Computed values

With DFT-r2SCAN, we obtain for InNbZr2 (space group P4/mmm) a volume of 21.3 Å³/atom.
With mBEEF, we obtain for Au2LaBaAs2 (space group P-3m1) a density of states within about 0.2 eV of the Fermi level of 0.424 states/eV per atom.